Calculated properties

Compound; Symmetry; Functional; Modulus of elasticity in shear [GPa]; E [GPa]
rubidium potassium platinum carbide (RbK3Pt2C4); P21/m, No. 11; r²SCAN+rVV10; 20; 52